Simulation summary

LDA gives orthorhombic ordered Cs2.5Na0.5H2F (space group Cmmm, #65) a formation energy of -1.25 eV/atom.
HSE06 gives monoclinic CdPbCaO2I2 (space group Cm, #8) (remark: doubtful: it includes the strain energy of another functional's geometry) a formation energy of -1.49 eV/atom.
r²SCAN predicts that tetragonal Ni5TiP (space group P4/mmm, #123) has a lowest optical phonon at the zone centre (negative if imaginary) of 159.2 cm⁻¹.
PBEsol gives BeZn3SSe3 (space group P3m1) a hole mass (harmonic mean over directions) of 0.344 m_e, a shear modulus (Hill average) of 33.39 GPa, a Young's modulus (Hill average) of 86.54 GPa, an elastic constant C11 of 115.3 GPa and an elastic constant C12 of 50.73 GPa.
r²SCAN predicts that MgTi2Ir3 (space group P4/mmm) has a density of 12.87 g/cm³, a mean distance to the nearest neighbour of 2.646 Å, a lattice constant a of 2.998 Å, a lattice constant c of 10.00 Å and a mean distance from the Ti site to its 12 nearest neighbours of 2.773 Å.
WC predicts that tetragonal GaZnAu4Sc2 (space group P4/mmm, #123) (remark: doubtful: it includes the strain energy of another functional's geometry) has a formation energy of -0.65 eV/atom.
HSE06 gives hexagonal Pt5W (space group P-62m, #189) a density of states within about 0.2 eV of the Fermi level of 0.774 states/eV per atom, a shear modulus (Hill average) of 58.21 GPa, a Young's modulus (Hill average) of 164.1 GPa, an elastic constant C11 of 432.3 GPa, an elastic constant C12 of 246.0 GPa and an elastic constant C13 of 221.9 GPa.
WC predicts that Rb2NbF4 (space group I4/mmm) has a density of states within about 0.2 eV of the Fermi level of 0.747 states/eV per atom.